Calculated properties

With PBEsol on HSE06 geometries, we obtain for Y_Al–Zr_Al in wurtzite aluminum nitride in No. 186 (charge -1, spin 1, about Cs symmetry, nucleus: Al with 4 N at 1.86 to 1.94 Å, 3.31 Å from the atom with the most spin) (remark: sensitive to the k-mesh) an e²qQ/h of ²⁷Al of 5.48 MHz and a ∫(ρ↑ − ρ↓) dV over the atom's Voronoi cell of 0.009 electrons.
Calculations on F_O–Zr_Al in alpha-alumina (charge +1, spin 1/2, about C1 symmetry, nucleus: Al with 6 O at 1.84 to 2.00 Å, 3.56 Å from the atom with the most spin) with hybrid DFT (HSE06) yield an e²qQ/h of ²⁷Al of -5.19 MHz, a nuclear quadrupole coupling asymmetry η of 0.36, a ∫(ρ↑ − ρ↓) dV over the atom's Voronoi cell of 0.004 electrons, a N_s↑ − N_s↓ in the atom's PAW sphere of 0.002 electrons, a site-projected net spin of p character (PAW sphere) of 0.002 electrons and an integrated d spin density inside the atomic PAW sphere of 0.001 electrons.